Calculated properties

r2SCAN+rVV10 predicts that a loss peak (mostly the rock of CH3 bonded to N) in the infrared difference spectrum (after less before, reacting groups only, field normal to the surface, 20 cm-1 line width) of the step O-H* + O-Hf(NEtMe)3* → (O)2Hf(NEtMe)2* + HNEtMe (earlier: Hf(NEtMe)4 binds at O-H and loses NEtMe as HNEtMe) on a-SiO2 terminated by OH at an areal density of 4.1 nm⁻² (computational cell 1.5 nm² in area) (remark: not checked against measurements; one small patch, and a learned potential made the glass; the product may have lower forms) has an infrared (IR) absorption intensity lost per simulation cell, as for one line of the same height of 11 km/mol. r2SCAN+rVV10 predicts that a loss peak (mostly the Ge-H stretch of GeH bonded to three Si) in the infrared difference spectrum (after less before, reacting groups only, field normal to the surface, 20 cm-1 line width) of the step H* + H* → H2(g) (at neighbouring atoms of two dimers in one row (Si-H and Ge-H)) on otherwise pristine 2×1-reconstructed silicon (001) surface (computational cell 2.4 nm² in area) (remark: not checked against measurements; this method's intensities are noisy on Si and Ge, and weak ones by twofold or more; the product may have lower forms) has an infrared (IR) absorption intensity lost per simulation cell, as for one line of the same height of 23 km/mol. r2SCAN+rVV10 predicts that a loss peak (mostly the antisymmetric N-H stretch of weakly hydrogen-bonded NH2 bonded to Si) in the infrared difference spectrum (after less before, reacting groups only, field normal to the surface, 20 cm-1 line width) of the step N-H* + MoF6 → N-MoF5* + HF on β-Si3N4(0001) with 6.0 NH2/nm² and 6.0 NH/nm² (computational cell 1.5 nm² in area) (remark: not checked against measurements; the product may have lower forms) has an infrared (IR) absorption intensity lost per simulation cell, as for one line of the same height of 23 km/mol.